DFT results

| Crystal | Symmetry | Case | Theory | Result |
|---|---|---|---|---|
| ZnCu2O4 | R3m, no. 160 | - | PBEsol | DOS near EF (about ±0.4 eV) 0.730 states/eV per atom |
| Ti5Te4 | I4/m, no. 87 | Co incorporated on the Ti sublattice (12-fold site), dopant: Co, 20% | PBEsol | DOS near EF (about ±0.4 eV) 0.787 states/eV per atom; spin polarisation near the Fermi level -13.36 %; total spin moment per cell 0.945 Bohr magnetons; highest spin magnetic moment among all atomic sites 1.064 Bohr magnetons |
| GaAl15Ti4Hf4 | P1, no. 1 | intermediate pair | r2SCAN | DOS near EF (about ±0.4 eV) 0.367 states/eV per atom; pair binding energy (negative = bound) 0.004 eV |
| SnGe3Si | Imm2 | neutral Si-on-Ge antisite (site 3 of 6), 30-atom cell | HSE06 | DOS near EF (about ±0.4 eV) 0.013 states/eV per atom |